We ran r2SCAN on LuNbO4(001) [C2/m, no. 12] (d_slab = 13.5 Å) and found that its calculated band gap is 3.58 eV. We ran HSE06 on the (100) surface of RbNaSe [P4/nmm] (12.0 Å film) and found that its calculated band gap is 2.48 eV.